anatase O₂Ti [I4₁/amd, #141], started as C2/c by DFT-PBEsol -> total energy with respect to the anatase phase 0.000 meV per atom
O₂Si [Pnma, #62] by MACE-MPA-0 (machine-learned potential) -> total energy with respect to the anatase phase -71.05 meV per atom